A pair made of substitutional Ca on the Ga site and substitutional Al on the Ga site (Ca_{Ga}–Al_{Ga}) in beta-gallium(III) oxide (C2/m, No. 12) (charge 0, spin 1/2, on the Ga site with 6 O at a mean 2.00 Å and the Ga site with 6 O at a mean 2.00 Å, about C1 symmetry, nucleus: Ca with 6 O at 2.14 to 2.32 Å, part of the defect, 2.32 Å from the atom with the most spin) was studied in PBEsol on HSE06 geometries (remark: the isotropic part lacks core polarization), where its A_iso(⁴³Ca) equals 2.28 MHz and its anisotropic ⁴³Ca hyperfine constant b (A∥ = a + 2b) equals -0.07 MHz.

A pair made of Cu at an interstitial site and substitutional Ca on the Al site (Cuᵢ–Ca_{Al}) in α-aluminum oxide (charge +2, spin 1, about C1 symmetry, nucleus: Ca with 6 O at 2.05 to 2.33 Å, part of the defect, 3.88 Å from the atom with the most spin) was studied in PBEsol on HSE06 geometries (remark: the isotropic part lacks core polarization), where its A_iso(⁴³Ca) equals -0.12 MHz and its anisotropic ⁴³Ca hyperfine constant b (A∥ = a + 2b) equals -0.45 MHz.